Calculated properties

Compound	Space group	System	Functional	Remark	Result
B1 scandium monoselenide	-	(110) in-plane biaxial strain of +0.75%	SevenNet-l3i5 (machine-learned potential)	-	lowest optical phonon at the zone centre (negative if imaginary) 217.9 cm⁻¹
AlNaSiSe4	#82	fixed AgAlSiSe4 cell	GGA-PBEsol	-	lowest optical phonon at the zone centre (negative if imaginary) 54.26 cm⁻¹
Hf2N2Se	#194	(0001) in-plane biaxial strain of +1.5%	PET-OMat-S (machine-learned potential)	-	lowest optical phonon at the zone centre (negative if imaginary) 51.85 cm⁻¹
Sr2Ag	Pnnm	at 1 GPa	HSE	-	lowest optical phonon at the zone centre (negative if imaginary) 37.98 cm⁻¹
CsRbK2Au2Sb2	Pm	-1.5% biaxial strain in the (001) plane, other dimensions held	r²SCAN	-	lowest optical phonon at the zone centre (negative if imaginary) 34.68 cm⁻¹; mean electronic relative permittivity 6.646; long-wavelength refractive index (mean over directions) 2.578
ScSbO4	#14	-	r²SCAN	-	lowest optical phonon at the zone centre (negative if imaginary) 122.3 cm⁻¹; mean electronic relative permittivity 4.173; long-wavelength refractive index (mean over directions) 2.043
Ga3In4N3As4	#160	-	GGA-PBEsol	-	lowest optical phonon at the zone centre (negative if imaginary) 26.90 cm⁻¹
AgScTe2	P-4m2	-	r²SCAN	-	lowest optical phonon at the zone centre (negative if imaginary) 31.07 cm⁻¹; mean lattice thermal conductivity at 300 K 0.838 W/(m K); lattice thermal conductivity across the c axis at 300 K 0.871 W/(m K); mean lattice thermal conductivity at 300 K with a single isotope of each element 0.840 W/(m K)
SrLaCo	Cmcm	-	MACE-MPA-0 (machine-learned potential)	-	lowest optical phonon at the zone centre (negative if imaginary) 26.81 cm⁻¹
Pd2Ag2Al	I4/mmm	+3% shear strain between [100] and [001]	r²SCAN	-	lowest optical phonon at the zone centre (negative if imaginary) 78.25 cm⁻¹
Sn2Ni2ScLa	#164	-	MACE-MPA-0 (machine-learned potential)	-	lowest optical phonon at the zone centre (negative if imaginary) 59.91 cm⁻¹
ZrVSe2Te2	P2/m	on the lattice of ZrHfSe2Te2	r²SCAN+rVV10	-	lowest optical phonon at the zone centre (negative if imaginary) 73.91 cm⁻¹
GaIn3Sc4Sr4	#107	+2% strain along the [110] axis, no transverse cell relaxation	r²SCAN	-	lowest optical phonon at the zone centre (negative if imaginary) 58.35 cm⁻¹
YHgO6I	P312	-	GGA-PBEsol	-	lowest optical phonon at the zone centre (negative if imaginary) -26.65 cm⁻¹; mean electronic relative permittivity 4.534; long-wavelength refractive index (mean over directions) 2.129; birefringence (extraordinary less ordinary index) -0.151
IrAuO2	#194	-	LDA	-	lowest optical phonon at the zone centre (negative if imaginary) 27.46 cm⁻¹
vanadium(IV) oxide	#225	fixed CrO2 cell	r²SCAN	doubtful	lowest optical phonon at the zone centre (negative if imaginary) -60.55 cm⁻¹